Computed values

crystal, space group, case, method, remark, result
SrMg5Te5Se, "Cm, monoclinic", -, PET-OMAD-S+D3(BJ) (machine-learned potential), -, atomic volume 25 Å^3/atom
AgIn2Te3I (010) surface, "Cm, monoclinic", 4.4 Å slab, DFT-r2SCAN, -, theoretical direct band gap 1.645 eV
GeSi3C3Sn, "C2, monoclinic", "nitrogen substituting for carbon (site 4 of 4), on 1 of 12 sublattice sites", r²SCAN+rVV10, -, ΔE_sub -0.1 eV
ScCo4Sn2Ge4, I-42m, "(100) surface, 9.7 Å film", DFT-HSE06, -, theoretical bandgap 0.0 eV
Nb2TiMoC4, "I-4m2, tetragonal", "iron substituting for molybdenum, on 1 of 4 sublattice sites", DFT-PBEsol, -, density of states N(E) averaged over approximately EF ± 0.4 eV 0.455 states/eV per atom; spin polarization near EF -2.72 %; net spin magnetisation per cell 2.519 Bohr magnetons; maximum spin magnetic moment on a single atom 2.076 Bohr magnetons
SnGeC3Si7, "Cm, monoclinic", -, DFT-r2SCAN, -, density of states N(E) averaged over approximately EF ± 0.4 eV 0.229 states/eV per atom
ZrTa2AlC2, "P6_3/mmc, hexagonal", -, r²SCAN+rVV10, "doubtful: the average over energy may be far from the value at the Fermi level itself, and can even change the other way", density of states N(E) averaged over approximately EF ± 0.4 eV 0.268 states/eV per atom
Rh5In6, "Immm, orthorhombic", -, DFT-PBEsol, -, E_f -0.4 eV atom⁻¹
ZrPd2, I4/mmm, "neutral Zr-on-Pd antisite, 27-atom cell", DFT-PBEsol, -, density of states N(E) averaged over approximately EF ± 0.4 eV 0.567 states/eV per atom
Ba3Ti4O9, "R-3m, rhombohedral", "cesium substituting for barium (12-fold site), on 1 of 6 sublattice sites", SevenNet-l3i5 (machine-learned potential), -, ΔE_sub 2.0 eV
ordered GeSe0.5Te0.5, -, "lithium substituting for germanium (3-fold site) in a sheet, 5.56% Li doping", DFT-HSE06, "doubtful: the k-mesh, or the interpolation on it, may be too coarse", electron work function 4.5 eV
Cu2CdSnSeTe3, Cm, -, MACE-MPA-0 (machine-learned potential), -, Voigt–Reuss–Hill shear modulus 15.54 GPa; polycrystalline Young's modulus (Hill) 41.59 GPa; Poisson's ratio from the Hill-averaged bulk and shear moduli 0.338